Computed values

Within HSE, K4PI (R-3m) is found to have a calculated lowest direct bandgap of 0.698 eV.